Within a mean-field microkinetic model on optB88-vdW//rev-vdW-DF2 (worse than guessing on published processes), ALD of W (thermal mode, substrate W(110), reactant 1 W((CH3)3CN)2(N(CH3)2)2, reactant 2 H2) (doses: 10 Pa for 2 s then 100 Pa for 10 s, with 5 s purges) (remark: this model missed its lab check; the model has no sink for the precursor's carbon, so any that stays limits growth; no growth of W, with solid C favoured; that may be false, as this functional puts deposition too far uphill) is found to have a net GPC (W, 100 °C) of 0.00 atoms/nm².